RPBE gives Fe (space group Im-3m) (pure shear stress on the (001) plane in the [100] direction) (remark: not checked against measurements; functionals differ widely for this metal) an engineering shear strain at the peak stress of 16.3 %.
RPBE gives Au (space group Fm-3m) (pure shear stress on the (111) plane in the [11-2] direction) (remark: not checked against measurements; so low a stress is rough, and there may be a later peak) an engineering shear strain at the peak stress of 8.8 %.
r2SCAN meta-GGA gives MoSi<sub>2</sub> (space group I4/mmm) (C11b phase, pure shear stress on the (001) plane in the [110] direction) (remark: not checked against measurements) an engineering shear strain at the peak stress of 24.5 %.
RPBE predicts that ZrB<sub>2</sub> (space group P6/mmm) (AlB<sub>2</sub>-type, (10-11)[-12-10] shear, other stress components relaxed) (remark: not checked against measurements) has an engineering shear strain at the peak stress of 27.4 %.
GGA-PBEsol predicts that W (space group Im-3m) (in shear on (001) along [100], other stresses relaxed) (remark: not checked against measurements) has an engineering shear strain at the peak stress of 23.5 %.
r2SCAN meta-GGA gives CoSi<sub>2</sub> (space group Fm-3m) (C1 fluorite lattice, fully relaxed shear along [110] on the (001) plane) (remark: not checked against measurements; the structure may change to another form before the highest stress; in r2SCAN an instability sets in before the peak) an engineering shear strain at the peak stress of 38.5 %.
r2SCAN meta-GGA predicts that CaF<sub>2</sub> (space group Fm-3m) (C1 fluorite lattice, fully relaxed shear along [11-2] on the (111) plane) (remark: not checked against measurements; in r2SCAN an instability sets in before the peak) has an engineering shear strain at the peak stress of 24.5 %.
r2SCAN meta-GGA predicts that Pd (space group Fm-3m) (pure shear stress on the (111) plane in the [11-2] direction) (remark: not checked against measurements; a lower, probably false magnetic state was set aside) has an engineering shear strain at the peak stress of 19.2 %.
r2SCAN meta-GGA gives ZrN (space group Fm-3m) (pure shear stress on the (111) plane in the [11-2] direction) (remark: not checked against measurements; in r2SCAN an instability sets in before the peak) an engineering shear strain at the peak stress of 45.5 %.
RPBE predicts that AlN (space group P6<sub>3</sub>mc) (wurtzite phase, under pure shear stress on the (0001) plane in the [1-100] direction) (remark: not checked against measurements) has an engineering shear strain at the peak stress of 28 %.
r2SCAN meta-GGA gives GaN (space group P63mc) (wurtzite structure, in shear on (10-11) along [-12-10], other stresses relaxed) (remark: not checked against measurements) an engineering shear strain at the peak stress of 31.5 %.
GGA-PBEsol predicts that Ga<sub>2</sub>O<sub>3</sub> (space group C2/m) (β-Ga₂O₃ prototype, setting b < c < a, β = 104°, shear in the (100)[011] slip system, other σ<sub>ij</sub> = 0) (remark: not checked against measurements) has an engineering shear strain at the peak stress of 22.8 %.